DFT results

Formula	Symmetry	System	Method	ΔEf [eV]
Fe4Al3	I4/mmm	neutral Fe vacancy, site 4e at 0 0 0.14, Fe-rich	DFT-r2SCAN	1.57